First-principles data

amorphous 75ZnO-25Ga2O3 (mol%) by r²SCAN (remark: a learned potential made the glass) -> static relative permittivity 11.8
amorphous Si62N18C14O6 at 2.230 g/cm³ by r²SCAN (remark: a learned potential made the glass) -> static relative permittivity 13.9
amorphous Si59B41 oxynitride with 6% N by r²SCAN (remark: a learned potential made the glass) -> static relative permittivity 3.80
amorphous Si46C44N10 at 2.823 g/cm³ by r²SCAN (remark: a learned potential made the glass) -> static relative permittivity 12.2
amorphous 85.9ZnO-8.7Ga2O3-5.4HfO2 (mol%) by r²SCAN (remark: a learned potential made the glass) -> static relative permittivity 12.9
amorphous Si38Li35B27 oxide by r²SCAN (remark: a learned potential made the glass) -> static relative permittivity 5.64
a-Si26C38N36 (2.742 g/cm3) by r²SCAN (remark: a learned potential made the glass) -> static relative permittivity 10.7
amorphous 74.2HfO2-18.2Nb2O5-7.5Y2O3 (mol%) by r²SCAN (remark: a learned potential made the glass) -> static relative permittivity 20.1